First-principles data

sudovikovite (PtSe2) by r2SCAN => ratio of the second-largest to the largest principal plasma energy 1, solar absorption efficiency of a flat surface 43 %, daylight transmittance at a film thickness of 10 nm 18 %, plasmonic FOM (−Re ε/Im ε) at 633 nm 0.00, spectral reflectance at 633 nm 51 %, reflectance difference between polarizations at 633 nm 14 points